alpha-quartz GeO2 (P3121), N on O's site, charge +1, spin 1, about C1 symmetry by DD-PBE0 on HSE06 geometries (remark: such values missed their lab check; a lower, rearranged state exists; not corrected for spin contamination) -> D_SS 53630 MHz, unsigned ZFS E value (electron spin dipolar term only) 228 MHz
bare Ru(0001), reaction [C3H7O]* + Hf(NMe2)4 → NMe2* + [C3H7O]Hf(NMe2)3 (Hf(NMe2)4 = tetrakis(dimethylamido)hafnium) at a full inhibitor layer of isopropanol (bound by iPrOH → C3H7O* + ½ H2; 3.8 per nm²), 1.57 nm² cell by optB88-vdW//r²SCAN+rVV10 (remark: not checked against measurements) -> reaction energy with the products still adsorbed, referenced to the separated reactants -0.84 eV
aqueous conversion of [Ni(NH3)(OH)(H2O)4]⁺ (octahedral, triplet) to [Ni(NH3)(OH)(H2O)3]⁺ (square pyramidal, triplet), H₂O(l) used to balance the equation by r²SCAN-D4/SMD//B3LYP-D4 with no outer waters (remark: not checked against measurements) -> standard Gibbs energy change at 25 °C 9.9 kJ mol⁻¹
H_i near the a-HfO2/a-InGa3Zn2O8 interface, on the a-HfO2 side, 3.4 Å from interface 2, bonds: 1 O at charge +1, 2 Hf at charge -1, Fermi level at the valence band maximum of a-InGa3Zn2O8, chemical potential from H2 molecules by HISS (remark: one site in one model; not checked against measurements) -> E_f (q = +1) -3.44 eV, E_f (q = 0) 2.49 eV, E_f (q = -1) 5.06 eV
Si(110), with one H on each top Si atom, after adsorbing 3.2 HF per nm², 1.25 nm² cell by r²SCAN+rVV10 (remark: a rebuilt layer, which a real surface needn't reach) -> mean Bader charge before modification of surface Si bonded to 1 H of the added atoms 0.45 e, average Bader charge on surface Si atoms with 1 added H, after surface modification 1.16 e, average initial length of the Si–Si back bonds left unbroken by the modification, for surface Si atoms that bond to 1 added H 2.349 Å, average backbond length to Si after the modification for surface Si bound to 1 of the added H (intact backbonds only) 2.342 Å
OH-terminated amorphous SiO2 (4.1 OH nm⁻²), (cyclopentadienyl)tris(dimethylamido)hafnium adsorbed on a full inhibitor layer of acetic acid (bound by AcOH + OH* → C2H3O2* + H2O; 3.4 per nm²), less one molecule per cell,, supercell area 1.45 nm², p_gas = 10 Pa by transition-state theory on r²SCAN+rVV10 (remark: not checked against measurements; one patch of a glass that a learned potential made; the slab has a lower form; with estimated vibrations) -> log10 θ_mol,eq (fractional, non-reactive) at 250 °C -7.2
hexagonal boron nitride, B-site Pb (PbB), atoms exchanged with reservoirs of the pure elements by rev-vdW-DF2 with HSE06 band edges (remark: not converged with the cell's size; not checked against measurements) -> defect formation enthalpy with the Fermi energy at midgap 8.00 eV, most stable charge state with the Fermi level at midgap -1 e
YMgPd (P-62m), r2SCAN structure by r²SCAN+SOC + Boltzmann transport with a constant relaxation time (remark: the same calculation in r2SCAN missed its lab check on Hall coefficients for a constant mean free path; the mean Hall coefficient's sign depends on the scattering that is assumed; so anisotropic that a polycrystal's value can lie far from the mean) -> ordinary Hall coefficient for B ∥ a and ω_cτ ≪ 1 at 295 K (R_H < 0 for electrons) -1.02 ×10⁻¹⁰ m³/C, ordinary Hall resistivity per unit field ρ_H/B at 295 K for weak B along c (negative for electron-like conduction) -9.53 ×10⁻¹⁰ m³/C, ordinary Hall effect (OHE) coefficient averaged over orientations at 295 K (weak field, negative for electrons) -3.86 ×10⁻¹⁰ m³/C
HfZrO4 (Pc), interstitial H next to interstitial O, polar orthorhombic phase, Hf and Zr in alternate (001) planes, charge -1, at a 3-fold site of O, C1 symmetry, local vibrational mode: the 3rd highest of 3 found about its light atoms, a bend or wag of H across its bond to O by r2SCAN (remark: further local modes may be missing) -> KE(defect H)/KE(mode) 0.88, KE(defect O)/KE(mode) 0.03
NiAl(110) surface carrying 17.3 adsorbed fluorine atoms per nm², with no adsorbates beforehand, reaction 1/2 F2(g) → F(surface), 0.92 nm² supercell by r²SCAN+rVV10 (remark: this method missed its lab check; a rebuilt layer, which a real surface needn't reach) -> average ΔE of reaction over the coverage range from zero to the present coverage -4.46 eV, average ΔE of reaction over the coverage range from 13.0 per nm² to the present coverage -4.42 eV
gas-phase dissociative electron attachment e⁻ + Si(NMe2)2 → Si(NMe2)⁻ + NMe2 by r²SCAN-D4//ωB97X-D3(BJ) (remark: not checked against measurements; a ground state's spin is unsure) -> thermodynamic threshold energy at 0 K 2.96 eV
Si on Zn's site with added H near the interface of amorphous Al2O3 on amorphous InGaZn4O7, 2.6 Å into the amorphous InGaZn4O7 from interface 1 by r2SCAN (remark: one site in one model; shallow levels aren't counted; includes a wider rearrangement of the stack) -> only stable charge state within the gap of amorphous InGaZn4O7 3 e